First-principles data

anti-ThCr2Si2-type BiLa₂O₂, (103) surface plane, O termination above La₂Bi | r2SCAN | E_surf 0.72 J/m²